[r2SCAN ΔSCF on r2SCAN+rVV10 geometries] hydroxylated monoclinic HfO2(001), with 7.6 bridging OH per nm², surface Hf atom (bonded to 6 O, and to O of the adsorbate; 1.0 Å below the adsorbate-free surface's top heavy atom) beside the adsorbed product of the step O-Hf(NMe2)3* + H2O → O-Hf(NMe2)2(OH)* + HNMe2 (earlier: Hf(NMe2)4 binds at O-H and loses NMe2 as HNMe2), coverage 0.95 per nm² (remark: its lab check passed, but had no case like this; its calibration, in a metal, may not carry over; the product may have lower forms; less sure for a transition metal in a compound): Hf 4f7/2 core ionization energy (relative to the vacuum level of the surface with no adsorbate, calibrated using one experimental peak) = 21.32 eV